compound	case	theory	remark	segregation energy from a substitutional site in bulk Mo (negative if bound) [eV]
Y at the Σ7 (321)/[-111] symmetric tilt GB in bcc Mo	solute on the roomiest Mo site, 0.93 nm² of boundary per solute atom	DFT-r2SCAN	this method missed its lab check	-1.86